First-principles data

formula & system & theory & remark & log10 of the forward rate constant in s⁻¹ at 200 °C & log10 of the forward rate constant in s⁻¹ at 300 °C & log10 of the forward rate constant in s⁻¹ at 400 °C & log₁₀(k_−1/s⁻¹), reverse step, per site with θ = 1 for each reacting adsorbate, T = 300 °C \\
\hline
reaction O2* → 2 O* on Ir(111) precovered with 1.2 (MeCp) per nm² & lateral cell area: 1.61 nm² & harmonic transition-state theory on r2SCAN+rVV10//rev-vdW-DF2 & the same calculation in rev-vdW-DF2 missed its lab check on clean surfaces' barriers & 11.3 & 11.6 & 11.9 & -9.6 \\